Calculated properties

compound & system & functional & remark & O 1s binding energy shift without final-state effects, relative to the O average in the defect-free film [eV] & initial-state oxygen 1s core-electron binding energy minus that of the same atom without the defect [eV] \\
\hline
amorphous In-Ga-Zn-O (In:Ga:Zn = 2:3:1) & O atom (bonded to 2 In and 1 Ga; 3.55 Å from the defect) at an O vacancy holding one H (charge +1; as H on metal; the missing O was bonded to 2 In and 2 Ga; nearest metals Ga at 1.9 Å, Ga at 2.2 Å, In at 2.4 Å, In at 2.4 Å and Zn at 3.5 Å) & r2SCAN & not checked against measurements; a learned potential made the glass; without the cell's charged background, about 0.2 eV higher per unit of positive charge; with the core hole its sign may differ & 0.23 & 0.23 \\
amorphous gallium zinc oxide with an atomic Ga:Zn ratio of 2:1 & O atom (bonded to 3 Ga; 3.71 Å from the defect) at interstitial H (charge +1; as a hydroxyl; nearest metals Ga at 2.3 Å, Ga at 2.5 Å, Ga at 2.5 Å, Ga at 2.7 Å and Zn at 2.8 Å) & r2SCAN & not checked against measurements; a learned potential made the glass; includes a lasting rearrangement of the glass; without the cell's charged background, about 0.2 eV higher per unit of positive charge; with the core hole its sign may differ & 0.01 & 0.23 \\
amorphous indium gallium oxide with an atomic In:Ga ratio of 1:5 & O atom (bonded to 4 Ga; 3.76 Å from the defect) at an O vacancy (charge 0; the missing O was bonded to 3 Ga; nearest metals Ga at 1.4 Å, Ga at 1.7 Å, Ga at 2.8 Å, Ga at 3.1 Å and Ga at 3.3 Å) & r2SCAN & not checked against measurements; a learned potential made the glass; includes a lasting rearrangement of the glass; with the core hole its sign may differ & -0.18 & -0.14 \\
amorphous indium zinc oxide with an atomic In:Zn ratio of 2:1 & O atom (bonded to 2 In and 2 Zn; 3.53 Å from the defect) at interstitial H (charge +1; as a hydroxyl; nearest metals In at 2.6 Å, In at 2.6 Å, In at 2.7 Å, Zn at 2.8 Å and Zn at 2.9 Å) & r2SCAN & not checked against measurements; a learned potential made the glass; without the cell's charged background, about 0.2 eV higher per unit of positive charge; with the core hole its sign may differ & 0.16 & -0.01 \\
amorphous In-Ga-Zn-O (In:Ga:Zn = 3:2:1) & O atom (neighbours In at 2.09 Å (which has 5 O), In at 2.10 Å (5 O), In at 2.14 Å (6 O); 2.57 Å from the defect) at interstitial H (charge -1; as H on metal; nearest metals In at 1.8 Å, In at 2.2 Å, Ga at 3.0 Å, Zn at 3.6 Å and In at 3.7 Å) & r2SCAN & not checked against measurements; a learned potential made the glass; usually not the lowest form at this charge; includes a lasting rearrangement of the glass; without the cell's charged background, about 0.2 eV higher per unit of positive charge; with the core hole its sign may differ & -0.60 & -0.56 \\
amorphous gallium zinc oxide with an atomic Ga:Zn ratio of 1:2 & O atom (bonded to 1 Ga and 3 Zn; 3.02 Å from the defect) at interstitial H (charge +1; as a hydroxyl; nearest metals Zn at 2.4 Å, Ga at 2.4 Å, Zn at 2.5 Å, Zn at 2.7 Å and Ga at 2.9 Å) & r2SCAN & not checked against measurements; a learned potential made the glass; without the cell's charged background, about 0.2 eV higher per unit of positive charge; with the core hole its sign may differ & 0.16 & -0.13 \\
amorphous gallium zinc oxide with an atomic Ga:Zn ratio of 1:1 & O atom (bonded to 2 Ga and 1 Zn; 2.77 Å from the defect) at interstitial H (charge -1; as H on metal; nearest metals Zn at 1.7 Å, Zn at 1.7 Å, Ga at 2.6 Å, Ga at 3.0 Å and Zn at 3.4 Å) & r2SCAN & not checked against measurements; a learned potential made the glass; the structure isn't a minimum in HSE06; usually not the lowest form at this charge; without the cell's charged background, about 0.2 eV higher per unit of positive charge; with the core hole its sign may differ & 0.23 & 0.02 \\
low-density amorphous structure of InGaZnO4 at 5.53 grams per cubic centimetre & O atom (bonded to 1 In, 1 Ga and 2 Zn; 3.89 Å from the defect) at interstitial H (charge +1; as a hydroxyl; nearest metals Ga at 2.3 Å, Zn at 2.3 Å, Zn at 2.7 Å, Ga at 2.8 Å and In at 3.0 Å) & r2SCAN & not checked against measurements; a learned potential made the glass; without the cell's charged background, about 0.2 eV higher per unit of positive charge; with the core hole its sign may differ & 0.58 & 0.50 \\
amorphous indium gallium oxide with an atomic In:Ga ratio of 1:2 & O atom (bonded to 1 In and 2 Ga; 2.84 Å from the defect) at an O vacancy (charge +2; the missing O was bonded to 2 In and 1 Ga; nearest metals Ga at 2.1 Å, In at 2.2 Å, In at 2.4 Å, Ga at 2.9 Å and Ga at 3.4 Å) & r2SCAN & not checked against measurements; a learned potential made the glass; without the cell's charged background, about 0.2 eV higher per unit of positive charge; with the core hole its sign may differ & 0.01 & 0.35 \\